Calculated properties

Li4NaF6 (space group Cmcm) by r2SCAN meta-GGA -> bare plasma frequency ω_pl 0.98 eV, root-mean-square Fermi velocity 0.80 ×10⁵ m/s, electrical resistivity times electron MFP 48.5 ×10⁻¹⁶ Ω m², minimum plasma energy ħω_p 0.32 eV, maximum Drude plasma frequency 1.22 eV, figure of merit ρλ along the optimal transport axis 32.7 ×10⁻¹⁶ Ω m²
Zr5Co4Zn (space group P4/mmm) by r2SCAN meta-GGA -> bare plasma frequency ω_pl 2.67 eV, root-mean-square Fermi velocity 3.39 ×10⁵ m/s, electrical resistivity times electron MFP 26.6 ×10⁻¹⁶ Ω m², minimum plasma energy ħω_p 1.20 eV, maximum Drude plasma frequency 3.15 eV, figure of merit ρλ along the optimal transport axis 19.4 ×10⁻¹⁶ Ω m²
InPd2Ca8 (space group C2/m) by r2SCAN meta-GGA -> bare plasma frequency ω_pl 2.50 eV, root-mean-square Fermi velocity 3.68 ×10⁵ m/s, electrical resistivity times electron MFP 30.7 ×10⁻¹⁶ Ω m², minimum plasma energy ħω_p 2.35 eV, maximum Drude plasma frequency 2.73 eV, figure of merit ρλ along the optimal transport axis 26.6 ×10⁻¹⁶ Ω m²
PdRh4B2 (space group Ima2) by r2SCAN meta-GGA -> bare plasma frequency ω_pl 3.18 eV, root-mean-square Fermi velocity 2.24 ×10⁵ m/s, electrical resistivity times electron MFP 12.5 ×10⁻¹⁶ Ω m², minimum plasma energy ħω_p 2.67 eV, maximum Drude plasma frequency 3.88 eV, figure of merit ρλ along the optimal transport axis 9.42 ×10⁻¹⁶ Ω m²
InMnZnS4 (space group Imma) by r2SCAN meta-GGA -> bare plasma frequency ω_pl 1.60 eV, root-mean-square Fermi velocity 3.60 ×10⁵ m/s, electrical resistivity times electron MFP 71.6 ×10⁻¹⁶ Ω m², minimum plasma energy ħω_p 1.38 eV, maximum Drude plasma frequency 1.87 eV, figure of merit ρλ along the optimal transport axis 56.3 ×10⁻¹⁶ Ω m²
Pt3Nb2Ta (space group Pmma) by r2SCAN meta-GGA -> bare plasma frequency ω_pl 4.77 eV, root-mean-square Fermi velocity 5.61 ×10⁵ m/s, electrical resistivity times electron MFP 13.1 ×10⁻¹⁶ Ω m², minimum plasma energy ħω_p 3.06 eV, maximum Drude plasma frequency 6.49 eV, figure of merit ρλ along the optimal transport axis 7.94 ×10⁻¹⁶ Ω m²
MnFeCo2P2 (space group Pmc21) by r2SCAN meta-GGA -> bare plasma frequency ω_pl 1.47 eV, root-mean-square Fermi velocity 2.23 ×10⁵ m/s, electrical resistivity times electron MFP 57.8 ×10⁻¹⁶ Ω m², minimum plasma energy ħω_p 1.37 eV, maximum Drude plasma frequency 1.60 eV, figure of merit ρλ along the optimal transport axis 54.4 ×10⁻¹⁶ Ω m²
Au7Ag2Cu2 (space group Imm2) by r2SCAN meta-GGA -> bare plasma frequency ω_pl 6.70 eV, root-mean-square Fermi velocity 10.4 ×10⁵ m/s, electrical resistivity times electron MFP 11.8 ×10⁻¹⁶ Ω m², minimum plasma energy ħω_p 6.53 eV, maximum Drude plasma frequency 6.89 eV, figure of merit ρλ along the optimal transport axis 11.1 ×10⁻¹⁶ Ω m²
Au4SrBa8 (space group C2/m) by r2SCAN meta-GGA -> bare plasma frequency ω_pl 1.68 eV, root-mean-square Fermi velocity 2.61 ×10⁵ m/s, electrical resistivity times electron MFP 49.1 ×10⁻¹⁶ Ω m², minimum plasma energy ħω_p 1.58 eV, maximum Drude plasma frequency 1.86 eV, figure of merit ρλ along the optimal transport axis 41.8 ×10⁻¹⁶ Ω m²
CuCs3F7 (space group P4/mbm) by r2SCAN meta-GGA -> bare plasma frequency ω_pl 0.57 eV, root-mean-square Fermi velocity 0.61 ×10⁵ m/s, electrical resistivity times electron MFP 147 ×10⁻¹⁶ Ω m², minimum plasma energy ħω_p 0.09 eV, maximum Drude plasma frequency 0.70 eV, figure of merit ρλ along the optimal transport axis 104 ×10⁻¹⁶ Ω m²
ZnSb (zinc monoantimonide) (space group Imm2) by r²SCAN+rVV10 -> bare plasma frequency ω_pl 5.29 eV, root-mean-square Fermi velocity 10.4 ×10⁵ m/s, electrical resistivity times electron MFP 21.3 ×10⁻¹⁶ Ω m², minimum plasma energy ħω_p 1.90 eV, maximum Drude plasma frequency 8.38 eV, figure of merit ρλ along the optimal transport axis 10.2 ×10⁻¹⁶ Ω m²
Cr2B (dichromium boride) (space group C2/m) by r2SCAN meta-GGA -> bare plasma frequency ω_pl 3.68 eV, root-mean-square Fermi velocity 2.75 ×10⁵ m/s, electrical resistivity times electron MFP 10.7 ×10⁻¹⁶ Ω m², minimum plasma energy ħω_p 3.13 eV, maximum Drude plasma frequency 4.17 eV, figure of merit ρλ along the optimal transport axis 8.22 ×10⁻¹⁶ Ω m²
La4SiTeSe2 (space group P2/m) by r²SCAN+rVV10 -> bare plasma frequency ω_pl 3.44 eV, root-mean-square Fermi velocity 5.75 ×10⁵ m/s, electrical resistivity times electron MFP 24.9 ×10⁻¹⁶ Ω m², minimum plasma energy ħω_p 3.10 eV, maximum Drude plasma frequency 3.73 eV, figure of merit ρλ along the optimal transport axis 21.9 ×10⁻¹⁶ Ω m²
ZnAuCuMn (space group F-43m) by r2SCAN meta-GGA -> bare plasma frequency ω_pl 7.75 eV, root-mean-square Fermi velocity 9.59 ×10⁵ m/s, electrical resistivity times electron MFP 8.42 ×10⁻¹⁶ Ω m², spin polarisation of the current 38 %
Ti4CBi2 (space group I4/mmm) by r2SCAN meta-GGA -> bare plasma frequency ω_pl 1.32 eV, root-mean-square Fermi velocity 1.87 ×10⁵ m/s, electrical resistivity times electron MFP 59.6 ×10⁻¹⁶ Ω m², minimum plasma energy ħω_p 1.21 eV, maximum Drude plasma frequency 1.51 eV, figure of merit ρλ along the optimal transport axis 49.4 ×10⁻¹⁶ Ω m²
U2N2S (space group P-3m1) by r2SCAN meta-GGA -> bare plasma frequency ω_pl 1.04 eV, root-mean-square Fermi velocity 0.92 ×10⁵ m/s, electrical resistivity times electron MFP 46.1 ×10⁻¹⁶ Ω m², minimum plasma energy ħω_p 0.25 eV, maximum Drude plasma frequency 1.26 eV, figure of merit ρλ along the optimal transport axis 31.5 ×10⁻¹⁶ Ω m²